HSE06 predicts that the neutral O vacancy in PtSnO$_4$ (Cmmm, No. 65) has a change in total cell magnetization due to one vacancy of 0.00 μ_B.
the study of doping limits (r2SCAN, against HSE06's band edges) gives CsSbSe$_2$ (P2$_1$/c, No. 14) an n-type doping limit below the conduction band minimum of 0.31 eV.
HSE06 gives thortveitite-type scandium pyrosilicate a calculated direct gap E$_g$^dir of 6.58 eV.
r²SCAN gives ordered Ta$_{0.5}$Nb$_{0.5}$(100) (Pm$\bar{3}$m, No. 221) a surface energy per unit area of 2.55 J/m².